formula, symmetry, system, method, remark, result
rutile TiO2, -, "silver replacing titanium (AgTi), spin magnetic moments of 0 and 1 μB in charge states +1 and 0, respectively", HSE06 hybrid DFT, the same atoms are lower as another defect; depends on the cell's size, transition level above valence band (+1/0) 0.68 eV; transition level below conduction band (+1/0) 2.74 eV
(10-14) surface of CoCl2, -, "reaction Co* + Cl* + CH4(g) → Co(CH3)* + HCl(g) at a top Co atom (originally bonded to 5 Cl), 1.49 nm² surface cell", rev-vdW-DF2//r²SCAN+rVV10, not checked against measurements; another spin state is close in energy, reaction energy of the ligand's uptake 2.34 eV
reaction SiCl3* → SiCl2* + Cl* on Si-terminated ZrSi2(021) (axes c < a < b), -, -, harmonic transition-state theory on optB88-vdW//rev-vdW-DF2, "the same calculation in rev-vdW-DF2 missed its lab check on barriers; the barrier may be too low, as DFT didn't follow the whole path", "log10 of the forward rate constant in s⁻¹ (200 °C) 8.4; log10 of the forward rate constant in s⁻¹ (300 °C) 9.1; log10 of the forward rate constant in s⁻¹ (400 °C) 9.6; log10 of the backward rate constant in s⁻¹ (300 °C, per site at unit coverages) 4.0"
a shorted capacitor of wurtzite AlN (0001) between Ni(110) electrodes, -, "8 cation planes thick, fcc Ni strained to fit the film, abrupt single-domain model", RPBE on r²SCAN+rVV10 geometries, the same calculation in HSE06 missed its lab check, electron barrier (interface that the polarization points away from) 2.94 eV; electron barrier (interface that the polarization points toward) 2.39 eV; hole barrier (interface that the polarization points away from) 1.38 eV; hole barrier (interface that the polarization points toward) 1.93 eV
monoclinic HfO2, P21/c, "interstitial H next to interstitial H, net spin 0 μB at charge 0 and 1 μB at charge -1", HISS, one charge is never the lowest (negative U); the host also self-traps holes; such values missed their lab check, vertical emission energy if radiative (hole capture at charge -1) 4.62 eV
dissociation of gaseous ZnCl2(NH3) into ZnCl2 and NH3, -, -, ωB97M-V//ωB97X-D3(BJ), not checked against measurements, bond dissociation energy at 0 K 0.84 eV
"Rh (111) surface, no adsorbates", -, "etch step NF3(g) → 2 F (each on 2 Rh) + F (on 3 Rh) + N (on 3 Rh) (NF3 breaking its N-F bond), 0.99 nm² surface cell", r²SCAN+rVV10, r2SCAN+rVV10's magnetism here may be an artefact, Bader charge of the reacting Rh atom at the transition state 0.03 e; Bader charge of the reacting N atom at the transition state 0.62 e; Bader charge of the reacting F atom at the transition state -0.36 e
the aqueous cleavage of the Ge-Si bond of GeH2(SiH3)-SiH3 (a cluster model of SiGe) by H2F3⁻, -, "3 further explicit waters, etchant at 1 mol/L, direct path with no adduct", B3LYP-D4/C-PCM, this method missed its lab check; ωB97M-V's barriers for Ge and SiGe are far above those from measured etch rates, Gibbs energy rise at 25 °C (between the two points that set ωB97M-V's barrier) 179.5 kJ/mol
CH2C(CH2)CH2O* → CH2C(CH)CH2O* + H* on Ru(10-15), -, -, harmonic transition-state theory on RPBE//rev-vdW-DF2, -, "log10 of the forward rate constant in s⁻¹ (200 °C) 3.8; log10 of the forward rate constant in s⁻¹ (300 °C) 5.4; log10 of the forward rate constant in s⁻¹ (400 °C) 6.5; log10 of the backward rate constant in s⁻¹ (300 °C, per site at unit coverages) 6.7"
an extra Al atom in amorphous SiOₓ with x = 1.75, -, "charge +3, mean over cells' lowest sites", r2SCAN meta-GGA, this method missed its lab check; the glass is a bond-switching model, distance from Al to its nearest atom 1.85 Å
the reaction AlH3(N(CH3)3)* → AlH2(N(CH3)3)* + H* on Ir(111), -, -, harmonic transition-state theory on r²SCAN+rVV10//rev-vdW-DF2, the same calculation in rev-vdW-DF2 missed its lab check on barriers; it probably has a faster way to split, "log10 of the forward rate constant in s⁻¹ (200 °C) 12.0; log10 of the forward rate constant in s⁻¹ (300 °C) 12.2; log10 of the forward rate constant in s⁻¹ (400 °C) 12.4; log10 of the backward rate constant in s⁻¹ (300 °C, per site at unit coverages) 11.5; log10 of the reaction probability per collision from the gas (300 °C) 0.0"
4H-SiC, P6_3mc, "phosphorus in an interstitial position (P(i)), polytype 4H, defect charge +1, excl. free-carrier scattering, directional avg.", HSE06 (partly with r²SCAN force constants) + T-matrix and Boltzmann transport, "the same calculation in r2SCAN missed its lab check on dopants that give free carriers; the defect's scattering is probably a little low; rough, as it's largely extrapolated to long waves; from a small supercell, whose images affect the defect strongly", lattice thermal conductivity at 300 K (1e21 defects/cm³) 62.1 W/(m K)
"Sc:Hf0.5Zr0.5O2 in the antipolar Pbca phase, 6.25 cation% Sc, with compensating V_O on 1.56% of O sites", -, "in-plane cell vectors of the polar phase's (001) plane scaled by +3% biaxial strain, own orientation of lowest energy, one special quasi-random Hf15Zr15Sc2O63 cell", r²SCAN+rVV10, -, mean Bader charge of Sc 2.12 e; mean Bader charge of Hf 2.73 e; mean Bader charge of Zr 2.69 e; mean Bader charge of O -1.36 e
the reaction MoOCl4* + H* → MoOCl3* + HCl* on Si-terminated tetragonal MoSi2(112), -, -, r²SCAN+rVV10//rev-vdW-DF2, the same calculation in rev-vdW-DF2 missed its lab check; the surface itself rearranges; further bonds break past the saddle, activation barrier from the separately adsorbed reactants 2.22 eV
an isolated pair of neutral Mg and Rb atoms, -, "lowest electronic state found, the interaction energy over the bare nuclei's repulsion", scalar-relativistic r²SCAN, not checked against measurements, screening function (0.2 Å apart) 0.265; screening function (0.25 Å apart) 0.207; screening function (0.3 Å apart) 0.162; screening function (0.35 Å apart) 0.129; screening function (0.4 Å apart) 0.105; screening function (0.45 Å apart) 0.0871
gaseous W(CO)(NO)⁺, -, "triplet, cation of: carbonyl(nitrosyl)tungsten", ωB97X-D3(BJ), a ground state's spin is unsure, Hirshfeld charge on the W atom 0.81 e; Hirshfeld charge on the carbonyl ligand 0.19 e; Hirshfeld charge on the nitrosyl ligand 0.01 e; Hirshfeld spin population on the W atom 2.21; Hirshfeld spin population on the carbonyl ligand 0.21; Hirshfeld spin population on the nitrosyl ligand -0.43
gas-phase reaction Bi(NEtMe)3 + NH3 → Bi(NH2)(NEtMe)2 + HNEtMe, -, -, transition-state theory on CCSD(T)//PBE0-D3(BJ), not checked against measurements; the barrier from the reactants' complex may be much higher, log10 of the rate per molecule in s⁻¹ under 100 Pa of the co-reactant (200 °C) -4.8; log10 of the rate per molecule in s⁻¹ under 100 Pa of the co-reactant (300 °C) -3.6; log10 of the rate per molecule in s⁻¹ under 100 Pa of the co-reactant (400 °C) -2.6
SiHFClBr⁺ → SiHFCl⁺ + Br (gas phase), -, -, ωB97M-V//ωB97X-D3(BJ), not checked against measurements, dissociation energy at 0 K 1.09 eV
single V atom on freestanding pristine monolayer 1H-WSe2, -, -, RPBE on r²SCAN+rVV10 geometries, not checked against measurements; the top is a crossing of two electronic states; assumes that the spin changes freely; a lower state that displaces an atom of the sheet isn't counted, barrier to pass through the sheet from its deepest site 1.11 eV
Mg-doped polar orthorhombic HfO2 (Pca2₁) with Mg on 6.25% of cation sites and charge-compensating vacancies on 3.12% of O sites, -, "fully relaxed, one Hf30Mg2O62 SQS, uniform switching through the tetragonal P4_2/nmc structure", r²SCAN+rVV10, the tetragonal structure is distorted, mean travel of the anions relative to the cations 0.505 Å; effective charge of an anion over its travel -1.96 e
α-AlF3(01-12) carrying one AlF3 adspecies, -, "reaction Al(PMe3)2* + 3 F* → AlF3(PMe3)2(g) at the added Al atom (originally bonded to 5 F), 1.92 nm² surface cell", ωB97M-V//r²SCAN+rVV10, not checked against measurements; a state may be metastable, desorption energy of the etch product 3.48 eV
NiSi, Pnma, "free-standing 3.06 nm thick (001) film, 44 atomic layers, both faces Si-terminated and cut 0.59 Å above the next Ni layer", RPBE on rescaled r²SCAN geometries, this method missed its lab check on elements' work functions, work function 4.42 eV
InGaZnO4 (space group R3m) doped with 3.1×10²¹ cm⁻³ La on 25% of the In sites, -, "ordered uncharged dopants in a crystal with separate gallium and zinc layers, r2SCAN-optimized lattice of the undoped material, spin-orbit effects ignored", TASK on r²SCAN geometries, not checked against measurements, "dopant scattering potential for electrons (rms matrix element times cell volume, between states 1.12 Å⁻¹ apart and 2.69 eV from the band edge) 30 eV Å³"
CuAu-ordered Ga0.5Al0.5As, P-4m2, "bismuth replacing gallium (BiGa), chemically ordered alloy, growth conditions giving the lowest formation energy, Δμ(Bi) = 0 eV, Δμ(Ga) = -0.85 eV with respect to elemental Bi and Ga", r²SCAN with HSE06 band edges, not checked against measurements, formation energy with Fermi level at valence band top (charge +2) 0.42 eV; formation energy with Fermi level at valence band top (charge +1) 0.72 eV; formation energy with Fermi level at valence band top (charge 0) 1.54 eV; formation energy with Fermi level at valence band top (charge -1) 3.69 eV; formation energy with Fermi level at valence band top (charge -2) 5.88 eV; formation energy with Fermi level in mid gap 1.54 eV
amorphous 2:1:1 indium-gallium-zinc oxide, -, "O atom (bonded to 1 In and 2 Ga; 3.81 Å from the defect) at an O vacancy holding two H (charge +2; as one H on metal and a hydroxyl; the missing O was bonded to 2 Ga and 1 Zn; nearest metals Ga at 1.8 Å, Ga at 1.9 Å, Zn at 2.1 Å, Ga at 2.5 Å and Ga at 3.7 Å)", HSE06 on r²SCAN geometries, such values missed their lab check; a learned potential made the glass, quadrupole coupling C_Q of ¹⁷O 5.83 MHz
gas-phase dissociative ionization e⁻ + Mg(EtCp) → Mg + EtCp⁺ + 2 e⁻, -, -, r²SCAN-D4//ωB97X-D3(BJ), not checked against measurements; a ground state's spin is unsure, thermochemical threshold energy at 0 K 9.76 eV
amorphous SiO2 with 4.1 OH per nm², -, "reaction O-H* + Mo(PhEt)2 → O-Mo(PhEt)(PhEt·H)* (Mo(PhEt)2 = bis(ethylbenzene)molybdenum), 1.45 nm² cell, gas at 10 Pa", transition-state theory on HSE06-D3(BJ)//r²SCAN+rVV10, "r2SCAN+rVV10 missed its lab check on sticking probabilities; a lower path may exist; an approximate top, which may be no true saddle; one patch of a glass that a learned potential made; the slab has a lower form", "Arrhenius activation energy of the reaction from the adsorbed state (250 °C) 1.21 eV; log10 of the rate constant of the reaction from the adsorbed state in s⁻¹ (250 °C) 1.1; log10 of the reverse rate constant in s⁻¹ (250 °C) 4.6; log10 of the forward rate per site in s⁻¹, ignoring the reverse reaction (250 °C) -1.8"
F-43m SiGe containing 3.7×10²⁰ cm⁻³ of Ga_Ge defects (1.56% of Ge sites), -, "ordered alloy, periodic dopants in charge state q = 0, undoped lattice parameters from r2SCAN, w/o SOC", TASK on r²SCAN geometries, the same calculation in HSE06 missed its lab check, optical effective mass (undoped host with as many holes in rigid bands) 0.273 m_e; unscreened plasma energy (undoped host with as many holes in rigid bands) 1.36 eV
α-Al2O3, -, "bromine in an interstitial position (Br(i)), in the lowest-lying minimum on its diffusion path", r2SCAN meta-GGA, a rival form or path lies close; not checked against measurements, "relaxation volume (charge +1, Fermi level at the valence band top) 26.3 Å³; relaxation volume (charge +1, Fermi level at the conduction band bottom) 34.3 Å³"
Si-Si oxidation in the Si(OH)3-SiH3 silicon cluster model by HOCl(aq), -, "single-step oxidation in 1 M etchant, 3 extra water molecules treated explicitly", r²SCAN-D4/SMD//B3LYP-D4, this method missed its lab check, "Gibbs energy barrier at 25 °C (largest rise from the reactants or any minimum reached first) 58.9 kJ/mol; log10 of the Eyring rate per bond in s⁻¹ (25 °C, 1 mol/L of etchant) 2.5"
gas-phase reaction SnH3(tBu) → SnH2 + isobutane, -, -, ωB97M(2)//PBE0-D3(BJ), not checked against measurements, activation enthalpy at 298 K (one step) 227.1 kJ/mol
amorphous InGaZnO4 with a low mass density of 5.24 g cm⁻³, -, "In atom (bonded to 5 O; 3.88 Å from the defect) at interstitial H (charge +1; as a hydroxyl; nearest metals Zn at 2.4 Å, Zn at 2.5 Å, In at 2.7 Å, Ga at 3.5 Å and In at 3.6 Å)", HSE06 on r²SCAN geometries, "such values missed their lab check, which had only other elements; a learned potential made the glass", quadrupole coupling C_Q of ¹¹⁵In 137 MHz